{"formula": "copper ruthenium oxide CuRu3O12", "sg": "R3c", "xc": "r2SCAN+U", "formation energy [eV atom⁻¹]": -0.8}
{"formula": "manganese gallium aluminum arsenide MnGaAl2As4", "sg": "I-42m", "case": "(103)-oriented surface", "xc": "DFT-r2SCAN", "surface energy per unit area [J m-2]": 0.7}
{"formula": "α-SnS", "sg": "Pnma", "xc": "r2SCAN+rVV10", "magnetic moment per atom [Bohr magnetons per atom]": 0.0}
{"formula": "Ga3AlO6", "sg": "C2/m", "xc": "DFT-r2SCAN", "atomic volume [Å³ per atom]": 10}
{"formula": "rubidium magnesium niobium oxide RbMgNbO4", "sg": "Pna21", "xc": "DFT-r2SCAN", "magnetic moment per atom [Bohr magnetons per atom]": 0.0}
{"formula": "Ca10Cs5Br2Cl2F21", "sg": "C2/m", "xc": "DFT-r2SCAN", "atomic volume [Å³ per atom]": 19}
{"formula": "AlPO4", "sg": "Pnma", "xc": "DD-r2SCANH", "DD-r²SCANH Eg(min. direct) − Eg(fundamental) [eV]": 0.08}
{"formula": "SrTiO2", "sg": "R-3", "xc": "r2SCAN+U", "mass density [g/cm^3]": 4.91, "energy above the convex hull of competing phases [meV atom⁻¹]": 258}